Calculations on lithium orthoniobate (Pmn21) with SevenNet-0 (machine-learned potential) yield a lowest ω_opt(Γ) (< 0 if imaginary) of 112.2 cm-1.

With HISS, we obtain for the (100) Rb2VCl3F surface (Immm) (8.4 Å thick) (remark: not the ground state) a net magnetization of 0.43 μB per atom.